First-principles data

CuAsO2 in P-1, sheet, 1 layer
functional: MS1
calculated band gap E_g: 1.87 eV

GdCu in Pm-3m, (110) surface, 9.7 Å film
functional: HSEsol
mean density of states in a window of roughly ±0.2 eV centred on E_F: 0.635 states/eV per atom
spin polarization near the Fermi level: 7.66 %
maximum site-projected spin moment: 7.237 μ_B

ordered Ta₀.₅Nb₀.₅C in #160, neutral Vac_Nb defect, vs. pure elements, 28 atoms/cell
functional: r2SCAN
energy of formation: 6.12 eV

LaMoO₄ (010) in #15, 5.7 Å thick
functional: r2SCAN
surface energy per unit area: 0.93 J/m²

Ta4N5 in I4/m, P substituting for N (4-fold site), 1 in 20
functional: MACE-MPA-0 (machine-learned potential)
substitution energy: 1.29 eV

Y₂Ni₂Al₃Ga in #8
functional: MACE-MPA-0 (machine-learned potential)
Hill-averaged shear modulus G_H: 50.65 GPa
Hill-averaged Young's modulus: 125.8 GPa
maximum zone-centre phonon frequency ω_max of the modelled cell: 331.0 cm-1
alloy formation enthalpy from the Cmcm parent compounds YNiGa₂ and YNiAl₂: 1.432 meV per atom
ν_H: 0.242
polycrystalline longitudinal sound velocity: 5.331 km s⁻¹

TiIrCoGe in #119
functional: SevenNet-l3i5 (machine-learned potential)
remark: without LO-TO splitting
highest-frequency Γ mode without LO–TO splitting: 219 cm-1

Sc₂HfB₆ (101̄0) in #191, 9.4 Å thick
functional: HSE12
mean density of states in a window of roughly ±0.2 eV centred on E_F: 0.192 states/eV per atom

La2ScZrAs4 in P2/m, neutral Zr vacancy, 32-atom cell
functional: BEEF-vdW
mean density of states in a window of roughly ±0.4 eV centred on E_F: 0.269 states/eV per atom

Ta₂Ge (100) in #62, 13.6 Å thick
functional: LDA
work function Φ: 3.36 eV

ScNiC2 in P4/nmm, (100) surface, 5.0 Å film
functional: SG4
mean density of states in a window of roughly ±0.2 eV centred on E_F: 0.502 states/eV per atom

Ti₂Co₂Cu (100) in #127, 10.0 Å thick
functional: r2SCAN
surface energy per unit area: 2.37 J/m²

MnRh₅In₄ (110) in #123, 8.9 Å thick
functional: HSE06
net magnetic moment μ: 0.48 μB per atom

Ba₂Zn₃In₂ in #12, Ga_Zn defect (4-fold site), substitution level 1/12
functional: r2SCAN
length of lattice vector a: 12.98 Å
b: 4.603 Å
lattice parameter c: 7.189 Å
mean dopant–neighbour distance over the 4 closest atoms: 2.674 Å
per-atom volume change ΔV/V_0: 0.154 %

RhCo₂NiAl₄ in #166, Pb_Al defect (8-fold site), with 25% lead
functional: r2SCAN
mean density of states in a window of roughly ±0.4 eV centred on E_F: 0.300 states/eV per atom
spin polarization near the Fermi level: 6.99 %
net spin magnetisation per cell: 2.76 μ_B
maximum site-projected spin moment: 1.304 μ_B

La2RhBi4 in P-4m2, neutral La interstitial, 28-atom cell
functional: r2SCAN
maximum change in position of a host atom: 2.713 Å